Boltzmann equation in r2SCAN+U gives hexagonal Cu₆O₅Rb₄ [P6̄2c] (temperature: 300) a lattice thermal conductivity in its worst direction at 300 K by the Boltzmann equation in r2SCAN+U of 0.37 W/(m K), a mean width of the phonons, as a share of their frequency, in r2SCAN+U at 300 K of 6.5 % and a share of the lattice thermal conductivity that is tunnelling between modes in r2SCAN+U at 300 K of 47 %.
Boltzmann equation in r2SCAN+U+rVV10 predicts that beta-TiCl3 [P63/mcm] (remark: without scattering by spins) has a lattice thermal conductivity in its worst direction at 300 K by the Boltzmann equation in r2SCAN+U of 0.92 W/(m K), a ratio of the best direction's lattice thermal conductivity to the worst's at 300 K by the Boltzmann equation in r2SCAN+U of 15.94, a mean lattice thermal conductivity at 300 K by the Boltzmann equation in r2SCAN+U of 5.52 W/(m K) and a mean lattice thermal conductivity in r2SCAN+U with dispersion forces at 300 K in grains of 20 nm of 2.9 W/(m K).
Boltzmann equation in r2SCAN+U+rVV10 predicts that AlMoF6 [P21/c] (remark: without scattering by spins) has a lattice thermal conductivity in its worst direction at 300 K by the Boltzmann equation in r2SCAN+U of 7.65 W/(m K), a ratio of the best direction's lattice thermal conductivity to the worst's at 300 K by the Boltzmann equation in r2SCAN+U of 1.18 and a mean lattice thermal conductivity in r2SCAN+U with dispersion forces at 300 K of 8.1 W/(m K).